Simulation summary

## Cd$_{2}$Sn$_{2}$NAs$_{3}$ (C2, no. 5)
DFT (LDA) results
V/N: 23.4 Å³/atom